Computed values

TiN(111) covered by a complete O layer continuing the N sublattice, with H on one third of the O atoms, reaction Ru(cymene)(chd) → Ru(cymene)* + chd (with further changes of bonds; Ru(cymene)(chd) = (1,3-cyclohexadiene)(p-cymene)ruthenium), 10 Pa gas pressure, 0.93 nm² cell by transition-state theory on optB88-vdW//r2SCAN+rVV10 (remark: r2SCAN+rVV10 missed its lab check on sticking probabilities; crowded by its periodic images; other bonds change too; with estimated vibrations) -> log10 of the site-normalized net reaction rate in s⁻¹ at 150 °C, with competing channels neglected -7.6, log10 of the site-normalized net reaction rate in s⁻¹ at 250 °C, with competing channels neglected -4.2, log10 of the site-normalized net reaction rate in s⁻¹ at 350 °C, with competing channels neglected -3.6, log10 of the site-normalized net reaction rate in s⁻¹ at 450 °C, with competing channels neglected -3.2
amorphous HfO$_2$ with 6.7 OH/nm², reaction HfCl4 → HfCl3* + Cl* at a full inhibitor layer of 1,2,4-triazole (bound by triazole + OH* → C2H2N3* + H2O; 4.2 per nm²), 10 Pa gas pressure, 1.19 nm² cell by transition-state theory on rev-vdW-DF2//r2SCAN+rVV10 (remark: not checked against measurements; one patch of a glass that a learned potential made; the product can fall back, so it assumes a further step that takes 1 s; with estimated vibrations) -> log10 of the site-normalized net reaction rate in s⁻¹ at 150 °C, with competing channels neglected -17.6, log10 of the site-normalized net reaction rate in s⁻¹ at 250 °C, with competing channels neglected -16.2, log10 of the site-normalized net reaction rate in s⁻¹ at 350 °C, with competing channels neglected -15.8
bare Ru(10-10), reaction Ru(EtCp)2 → C14H17Ru* + H* (by C-H scission; Ru(EtCp)2 = bis(ethylcyclopentadienyl)ruthenium) at a full inhibitor layer of aniline (bound by aniline → C6H6N* + ½ H2; 3.3 per nm²), 0.92 nm² cell, gas at 10 Pa by transition-state theory on rev-vdW-DF2//r2SCAN+rVV10 (remark: not checked against measurements; assumes that the H is carried off; crowded by its periodic images; its electronic state is in doubt; r2SCAN+rVV10's magnetism here may be an artefact; the inhibitors move aside, over an unknown barrier; with estimated vibrations) -> log10 of the site-normalized net reaction rate in s⁻¹ at 150 °C, with competing channels neglected -13.8, log10 of the site-normalized net reaction rate in s⁻¹ at 250 °C, with competing channels neglected -11.3, log10 of the site-normalized net reaction rate in s⁻¹ at 350 °C, with competing channels neglected -9.6
bare Cu(100), reaction MoCl5 → MoCl5* (between the inhibitors) at a full inhibitor layer of butanethiol (bound by BuSH → C4H9S* + ½ H2; 5.9 per nm²), less one molecule per cell,, 1.01 nm² cell, gas at 10 Pa by transition-state theory on optB88-vdW//r2SCAN+rVV10 (remark: not checked against measurements; from a constrained structure, not a true saddle; the adsorbed precursor is ionized, so this holds only at about one per cell; the inhibitors move aside, over an unknown barrier; the product can fall back, so it assumes a further step that takes 1 s; the reference layer relaxed to a lower form; the top may be a constrained point on the way into the layer; with estimated vibrations) -> log10 of the site-normalized net reaction rate in s⁻¹ at 250 °C, with competing channels neglected 1.9, log10 of the site-normalized net reaction rate in s⁻¹ at 400 °C, with competing channels neglected 0.9, log10 of the site-normalized net reaction rate in s⁻¹ at 550 °C, with competing channels neglected -1.4
bare W(110), reaction HfI4 → HfI3* + I* at a full inhibitor layer of (dimethylamino)trimethylsilane (bound by SiMe3(NMe2) → SiC5H14N* + ½ H2; 2.0 per nm²), 1.48 nm² cell, gas at 10 Pa by transition-state theory on r2SCAN+rVV10 (remark: not checked against measurements; from a constrained structure, not a true saddle; the inhibitors move aside, over an unknown barrier; the rate leaves out the wait in a deeper state, so may be far too fast; the top may be a constrained point on the way into the layer; with estimated vibrations) -> log10 of the site-normalized net reaction rate in s⁻¹ at 150 °C, with competing channels neglected 1.5, log10 of the site-normalized net reaction rate in s⁻¹ at 250 °C, with competing channels neglected 0.9, log10 of the site-normalized net reaction rate in s⁻¹ at 350 °C, with competing channels neglected 0.5
pristine Mo(110), reaction Al(iBu)3 → Al(iBu)2* + iBu* (Al(iBu)3 = triisobutylaluminium) at a full inhibitor layer of aniline (bound by aniline → C6H6N* + ½ H2; 2.6 per nm²), less one molecule per cell,, 10 Pa gas pressure, 1.54 nm² cell by transition-state theory on optB88-vdW//r2SCAN+rVV10 (remark: not checked against measurements; the product can fall back, so it assumes a further step that takes 1 s; with estimated vibrations) -> log10 of the site-normalized net reaction rate in s⁻¹ at 150 °C, with competing channels neglected -0.5, log10 of the site-normalized net reaction rate in s⁻¹ at 250 °C, with competing channels neglected -0.5, log10 of the site-normalized net reaction rate in s⁻¹ at 350 °C, with competing channels neglected -1.7
amorphous SiO$_2$ with 4.1 OH/nm², reaction Mo(MeCp)(CO)2(NO) → Mo(MeCp)(CO)(NO)* + CO (Mo(MeCp)(CO)2(NO) = dicarbonyl(methylcyclopentadienyl)(nitrosyl)molybdenum) at a full inhibitor layer of (dimethylamino)trimethylsilane (bound by SiMe3(NMe2) + H* → SiC3H9* + C2H7N; 2.8 per nm²), less one molecule per cell,, 10 Pa gas pressure, 1.45 nm² cell by transition-state theory on ωB97M-V//r2SCAN+rVV10 (remark: not checked against measurements; an unconfirmed saddle; one patch of a glass that a learned potential made; the slab has a lower form; with estimated vibrations) -> log10 of the site-normalized net reaction rate in s⁻¹ at 150 °C, with competing channels neglected -10.2, log10 of the site-normalized net reaction rate in s⁻¹ at 250 °C, with competing channels neglected -8.7, log10 of the site-normalized net reaction rate in s⁻¹ at 350 °C, with competing channels neglected -7.6
rutile SnO$_2$(110) terminated by 4.7 terminal and 4.7 bridging OH groups per nm², reaction O-H* + MoO2Cl2 → O-MoO2Cl* + HCl at a full inhibitor layer of (dimethylamino)trimethylsilane (bound by SiMe3(NMe2) + H* → SiC3H9* + C2H7N; 2.3 per nm²), 10 Pa gas pressure, 1.29 nm² cell by transition-state theory on HSE06-D3(BJ)//r2SCAN+rVV10 (remark: not checked against measurements; from a constrained structure, not a true saddle; sensitive to the slab's thickness; the products lie above the transition state; with estimated vibrations) -> log10 of the site-normalized net reaction rate in s⁻¹ at 250 °C, with competing channels neglected -4.7, log10 of the site-normalized net reaction rate in s⁻¹ at 400 °C, with competing channels neglected -3.1, log10 of the site-normalized net reaction rate in s⁻¹ at 550 °C, with competing channels neglected -2.1
disordered RuO$_2$ layer on Ru(0001), with 3.8 OH per nm² (a model of ruthenium's native oxide), reaction MoCl5 → MoCl4* + Cl* at a full inhibitor layer of 3-hexyne (bound by hexyne → C6H10*; 0.6 per nm²), 10 Pa gas pressure, 1.57 nm² cell by transition-state theory on optB88-vdW//r2SCAN+rVV10 (remark: not checked against measurements; from a constrained structure, not a true saddle; its electronic state is in doubt; one patch of a glass that a learned potential made; the product can fall back, so it assumes a further step that takes 1 s; with estimated vibrations) -> log10 of the site-normalized net reaction rate in s⁻¹ at 250 °C, with competing channels neglected -0.1, log10 of the site-normalized net reaction rate in s⁻¹ at 400 °C, with competing channels neglected -0.8, log10 of the site-normalized net reaction rate in s⁻¹ at 550 °C, with competing channels neglected -3.2
Si$_{0.5}$Ge$_{0.5}$(100)-2×1 surface with one hydrogen atom bonded to each end of every dimer, reaction Ge-H* + Ru(dmbd)(CO)3 → Ge-Ru(CO)3(dmbd·H)* (Ru(dmbd)(CO)3 = tricarbonyl(2,3-dimethylbutadiene)ruthenium), 10 Pa gas pressure, 1.22 nm² cell by transition-state theory on HSE06-D3(BJ)//r2SCAN+rVV10 (remark: r2SCAN+rVV10 missed its lab check on sticking probabilities; one random arrangement of the alloy; the product can fall back, so it assumes a further step that takes 1 s; the saddle may be that of another motion) -> log10 of the site-normalized net reaction rate in s⁻¹ at 150 °C, with competing channels neglected -10.2, log10 of the site-normalized net reaction rate in s⁻¹ at 250 °C, with competing channels neglected -8.7, log10 of the site-normalized net reaction rate in s⁻¹ at 350 °C, with competing channels neglected -9.1, log10 of the site-normalized net reaction rate in s⁻¹ at 450 °C, with competing channels neglected -9.7
wz-CoO(0001) with 5.7 bridging OH nm⁻², as a model of the native oxide on cobalt, reaction O-H* + Ru(tmm)(CO)3 → O-Ru(CO)3(tmm·H)* (Ru(tmm)(CO)3 = tricarbonyl(trimethylenemethane)ruthenium) at a full inhibitor layer of 3-hexyne (bound by hexyne + H* → C6H11*; 2.8 per nm²), 10 Pa gas pressure, 1.40 nm² cell by transition-state theory on rev-vdW-DF2//r2SCAN+rVV10 (remark: not checked against measurements; from a constrained structure, not a true saddle; the final products' energy is unknown; this method nearly closes the oxide's gap; with estimated vibrations) -> log10 of the site-normalized net reaction rate in s⁻¹ at 150 °C, with competing channels neglected -42.0, log10 of the site-normalized net reaction rate in s⁻¹ at 250 °C, with competing channels neglected -34.1, log10 of the site-normalized net reaction rate in s⁻¹ at 350 °C, with competing channels neglected -28.7
hydroxylated m-ZrO$_2$(-111) slab carrying 4.5 bridging OH per nm², reaction O-H* + MoO2Cl2 → O-MoO2Cl* + HCl at a full inhibitor layer of (dimethylamino)trimethylsilane (bound by SiMe3(NMe2) + H* → SiC3H9* + C2H7N; 3.0 per nm²), 10 Pa gas pressure, 1.33 nm² cell by transition-state theory on optB88-vdW//r2SCAN+rVV10 (remark: not checked against measurements; from a constrained structure, not a true saddle; the top may be a constrained point on the way into the layer; with estimated vibrations) -> log10 of the site-normalized net reaction rate in s⁻¹ at 250 °C, with competing channels neglected -10.5, log10 of the site-normalized net reaction rate in s⁻¹ at 400 °C, with competing channels neglected -8.5, log10 of the site-normalized net reaction rate in s⁻¹ at 550 °C, with competing channels neglected -7.2